Computed values

## InGa₃P₃Sb in No. 156
HSEsol+SOC results
volume: 23.1 Å³/atom

## Cd₃SnTe₄ in No. 121
r2SCAN results
volume: 37.9 Å³/atom